Computed values

Q: What does r2SCAN meta-GGA give for ZnIn2Te4 (I-4) (at 3 GPa)?
A: The electron band mass is 0.36 mₑ.

Task: estimate the DFT (PBEsol) result for ordered In₀.₂₅Al₀.₇₅N (No. 8) (+0.5% uniaxial deformation along [001]) (remark: doubtful).
Answer: hole effective mass m_h* harmonically averaged over directions 0.780 mₑ